{"formula": "the transition state of the gas-phase oxidative addition NiCl2 + N2H4 → Ni(NH2)2Cl2", "case": "triplet path, step 2 of 2", "xc": "ωB97X-D3(BJ)", "remark": "spin-contaminated", "magnitude of the imaginary vibrational frequency [cm⁻¹]": 183, "net Hirshfeld charge on the first reactant moiety [e]": -0.47, "total spin population on the atoms of the first reactant": 1.87}
{"formula": "α-quartz SiO2(0001) surface with 9.7 F atoms/nm²", "case": "etch step (*O)2SiF2 + HF(g) + NH3(g) → (*O)SiF3 + *OH + NH3(g) (HF breaking the Si-O back bond, with NH3 as the proton's relay), 1.44 nm² surface cell", "xc": "transition-state theory on HSE06-D3(BJ)//r2SCAN+rVV10 with a ωB97M-V cluster correction", "remark": "r2SCAN+rVV10 missed its lab check on barriers; a barrierless path may exist; a higher saddle may lie on the way; the products lie above the transition state; the saddle covers only a later part of the step", "log₁₀[k(25 °C)/s⁻¹] for crossing the barrier from the path's starting point": 9.9, "log₁₀[k(250 °C)/s⁻¹] for crossing the barrier from the path's starting point": 11.1, "log₁₀[k(600 °C)/s⁻¹] for crossing the barrier from the path's starting point": 11.8}
{"formula": "amorphous 3:1:1 indium-gallium-zinc oxide", "case": "In atom (neighbours O at 2.14, 2.17, 2.24, 2.26 and 2.28 Å; H at 1.83 Å; nearest metal Ga at 3.01 Å; 1.83 Å from the defect) at an O vacancy holding one H (charge 0; as H on metal; the missing O was bonded to 3 In; nearest metals In at 2.0 Å, In at 2.1 Å, In at 2.1 Å, Ga at 3.5 Å and In at 3.8 Å)", "xc": "LAK on r2SCAN geometries", "remark": "not checked against measurements; a learned potential made the glass; it may ionize in a larger cell; the isotropic part lacks core polarization; this form is never the stable one in HSE06", "¹¹⁵In Fermi contact hyperfine coupling [MHz]": 146, "weakest principal hyperfine coupling to the indium-115 nucleus [MHz]": 134, "¹¹⁵In A-tensor principal value (middle by absolute value) [MHz]": 137, "¹¹⁵In A-tensor principal value (largest by absolute value) [MHz]": 167}
{"formula": "wurtzite AlN", "sg": "P63mc", "case": "Be on Al's site next to S on N's site, charge +1, spin 1/2, about Cs symmetry, nucleus: Al with 4 N at 1.89 to 1.90 Å, 2.85 Å from the atom with the most spin", "xc": "PBEsol on HSE06 geometries", "remark": "the isotropic part lacks core polarization", "isotropic ²⁷Al HFCC [MHz]": 7.01, "²⁷Al anisotropic hyperfine constant b (A∥ = a + 2b) [MHz]": 0.46}
{"formula": "fluorinated monoclinic ZrO2(-111), with 18.0 F per nm²", "case": "reaction Zr(NMe2)3* + F* + HNMe2(g) → Zr(NMe2)4* + HF(g) at a top Zr atom (originally bonded to 6 F; already out on the surface, 6.4 Å from its lattice site), in a rebuilt form of the surface, 1.33 nm² cell", "xc": "rev-vdW-DF2//r2SCAN+rVV10", "remark": "not checked against measurements; includes a rearrangement of the surface; the surface has many rebuilt forms, and lower ones may exist; the surface is metastable, as it has a lower form", "reaction energy ΔE for taking up the ligand [eV]": 0.95}
{"formula": "Ta-O cleavage by aqueous acetic acid in a TaO(OH)2-OTaO(OH)2 cluster representing Ta2O5", "case": "1 M etchant, 3 more waters treated explicitly, bond from the metal to the incoming group forms first", "xc": "ωB97M-V/C-PCM//B3LYP-D4", "remark": "this method missed its lab check; includes the metal's uptake of water; the metal may hold too few waters; forms with a further bridge, which can be much lower, were left out", "relative Gibbs energy of the pre-reactive complex (25 °C, separated reactants as zero) [kJ mol⁻¹]": -107.5, "ΔG of INT3 vs. separated reactants (bond intact, new ligand other than H2O on the metal, 25 °C) [kJ mol⁻¹]": -88.1}
{"formula": "perovskite SrTiO3 with 2 Sr replaced by Na and 2 Ti by Ta in a supercell of 8 formula units", "case": "1 SQS cell, stress = 0", "xc": "DFT-PBEsol", "remark": "not checked against measurements", "total energy minus the combined energy of 0.75 SrTiO3 and 0.25 NaTaO3, each in the perovskite structure [meV per formula unit]": 43.8}
{"formula": "bare tetragonal SrTiO3(001), SrO-ended, after 5.0 O per nm² were each replaced by 2 Cl", "case": "1.21 nm² surface cell", "xc": "r2SCAN+rVV10", "remark": "a rebuilt layer, which a real surface needn't reach", "mean net atomic charge (Bader) before modification, surface Ti that gains 1 added Cl neighbours [e]": 2.32, "mean Bader charge of surface Ti bonded to 1 added Cl, after modification [e]": 2.29, "mean Ti–O back-bond length before modification, for back bonds that stay intact, surface Ti bonded to 1 of the added Cl [Å]": 1.957, "final mean length of surviving Ti–O back bonds at surface Ti coordinated by 1 added Cl [Å]": 1.927}
{"formula": "vapor-phase abstraction reaction of SiCl(CH3)3 with chlorine atoms producing SiCl(CH2)(CH3)2 and HCl", "xc": "PBE0-D3(BJ)//ωB97X-D3(BJ)", "298 K reaction enthalpy [kJ mol⁻¹]": -9.5}
{"formula": "hydroxylated monoclinic ZrO2(001), with 7.5 bridging OH per nm², after adsorbing 7.5 HCl per nm²", "case": "removal of one surface atom as H2O(g), 1.07 nm² cell", "xc": "r2SCAN+rVV10", "remark": "not checked against measurements; a rebuilt layer, which a real surface needn't reach; an upper bound", "removal energy at the easiest site found, with any ligands taken from the surface [eV]": 1.33}
{"formula": "Al(CH3)2Cl* → Al(CH3)2* + Cl* on F-precovered, Al-terminated Al3Ta(110) (15.1 F/nm²)", "case": "surface cell area 1.4 nm²", "xc": "harmonic transition-state theory on r2SCAN+rVV10//rev-vdW-DF2", "remark": "the same calculation in rev-vdW-DF2 missed its lab check on clean surfaces' barriers; the surface itself rearranges; the layer rearranges into a lower form than its reference; the layer has a lower arrangement that the search missed; counts from the reactant's rearranged layer; the search may have missed a lower arrangement of the layer; may include a further rebuilding of the surface; may be too fast, as any rise to the separated fragments isn't counted", "lg(k_fwd/s⁻¹) at 200 °C": 12.1, "lg(k_fwd/s⁻¹) at 300 °C": 12.2, "lg(k_fwd/s⁻¹) at 400 °C": 12.3}
{"formula": "a-HfO2 (6.7 OH/nm²)", "case": "N atom (in C6H18N3Zr; bonded to 2 C and Zr; one of 3 alike) of the adsorbed product of the step O-H* + Zr(NMe2)4 → O-Zr(NMe2)3* + HNMe2, θ = 0.84 nm⁻²", "xc": "r2SCAN ΔSCF on r2SCAN+rVV10 geometries", "remark": "its lab check passed, but had no case like this; one small patch, and a learned potential made the glass; the product may have lower forms", "N 1s core ionization energy (relative to the vacuum level of the surface with no adsorbate, calibrated using one experimental peak) [eV]": 401.83}
{"formula": "amorphous 1:2:1 indium-gallium-zinc oxide", "case": "O atom (neighbours Ga at 1.82 Å (which has 4 O), Ga at 1.85 Å (4 O), In at 2.30 Å (4 O); 3.62 Å from the defect) at an O vacancy (charge 0; the missing O was bonded to 1 In and 3 Ga; nearest metals Ga at 1.4 Å, In at 2.0 Å, Ga at 2.3 Å, Ga at 2.6 Å and Ga at 3.5 Å), 1 eV broadening, energies calibrated against the measured ZnO peak", "xc": "r2SCAN with half a core hole", "remark": "such values missed their lab check; a learned potential made the glass", "O K-edge absorption onset at a cross section of 0.25 Mb [eV]": 531.80, "centroid energy of the O K-edge absorption spectrum between 528 and 548 eV [eV]": 538.92, "photon energy of the 1st of 4 absorption maxima at the oxygen K edge [eV]": 533.5, "energy of the 2nd of 4 peaks in the O K-edge XANES [eV]": 536.2, "O K-edge absorption peak energy (3rd of 4 peaks) [eV]": 539.3, "O K-edge XAS peak position (4th of 4 peaks) [eV]": 547.4}
{"formula": "the gas-phase dissociative electron attachment e⁻ + VH(vinyl)3 → V(vinyl)3 + H⁻", "xc": "CCSD(T)//ωB97X-D3(BJ)", "remark": "not checked against measurements; some of this molecule's thresholds have a large triples correction", "thermodynamic threshold energy at 0 K [eV]": 1.39}
{"formula": "parallel-stacked MgBr2 (top)/GaSe (bottom) bilayer in the AbbA CaB configuration", "case": "atomic planes listed from the bottom, A/B/C for anions, layers strained to share one in-plane unit cell", "xc": "HSE06 on r2SCAN+rVV10 geometries", "remark": "not checked against measurements", "theoretical energy band gap [eV]": 2.79}
{"formula": "antipolar Hf0.5Zr0.5O2 (Pbca, No. 61) with 3.12% N occupancy of the anion positions and 1.56% of the O positions unoccupied to compensate", "case": "on a (001) polar-phase template at 0% epitaxial strain, in its own energetically favored orientation, one Hf16Zr16O61N2 quasirandom configuration", "xc": "HSE06 on r2SCAN+rVV10 geometries", "remark": "not checked against measurements", "highest occupied level relative to that of the polar Pca2_1 film, aligned at the anions [eV]": 0.04, "conduction band minimum relative to that of the polar Pca21 film (aligned at the anions) [eV]": 0.03}